Calculations on the magnesium-fluorine pair (Mg_Hf–F_O) in ferroelectric orthorhombic hafnium(IV) oxide with hybrid DFT (HSE06) yield an association energy for F_O¹⁺ + Mg_Hf²⁻ -> (F_O-Mg_Hf)¹⁻ (isolated defects minus complex) of 0.92 eV and an association energy for F_O¹⁻ + Mg_Hf²⁻ -> (F_O-Mg_Hf)³⁻ (isolated defects minus complex) of 0.41 eV.